Formula; Space group; System; Method; ⁶⁹Ga quadrupole coupling constant [MHz]; Atomic spin population (Voronoi partitioning) [electrons]
GaN; -; manganese substitutional on gallium neighboring a fluorine substitutional on nitrogen, charge -1, spin 5/2, about C1 symmetry, nucleus: Ga with 3 N at 2.00 to 2.06 Å, 3.08 Å from the atom with the most spin; DD-PBE0 on HSE06 geometries; -23.4; 0.007
beta-Ga2O3; C2/m; Hf on Ga's site next to Li on Ga's site, charge 0, spin 1/2, on the Ga site with 6 O at a mean 2.00 Å and the Ga site with 6 O at a mean 2.00 Å, about C1 symmetry, nucleus: Ga with 6 O at 1.93 to 2.06 Å, 2.06 Å from the atom with the most spin; r2SCAN on HSE06 geometries; 17.1; -0.007